Computed values

DFT-PBEsol gives CuAu₅Ag (Imm2) a bulk modulus of 164 GPa. MACE-MPA-0 (machine-learned potential) predicts that Ru₂ZrHfLa₄As₄O₄ (I-42m) has a bulk modulus of 100 GPa.